crystal & space group & theory & N(E) within ~0.2 eV of E$_F$ [states/eV per atom] & average band velocity magnitude at E$_F$ [10⁵ m/s] \\
\hline
Ti3Ir & Immm & vdW-DF2 & 1.212 & 2.537 \\